At the rev-vdW-DF2//r²SCAN+rVV10 level, the reaction O-Mn(iPr-amd)* + N2H4 → O-Mn(NHNH2)* + HiPr-amd (co-reactant's ligand exchange; following O-H* + Mn(iPr-amd)2 → O-Mn(iPr-amd)* + HiPr-amd; the grafted Mn is bonded to one O and one OH of the surface; iPr-amd = N,N'-diisopropylacetamidinato) on α-cristobalite SiO2(101) with 4.9 single silanols per nm² (1.63 nm² cell) (remark: r2SCAN+rVV10 missed its lab check on barriers; a barrierless path may exist; a lower path may exist) shows an activation energy from the adsorbed state of 0.62 eV, a transition state energy with respect to the isolated reactants of -0.47 eV, a reverse reaction barrier relative to the adsorbed product state of 0.13 eV and an overall reaction barrier, maximum energy rise from any state to a subsequent state, including product desorption of 1.77 eV.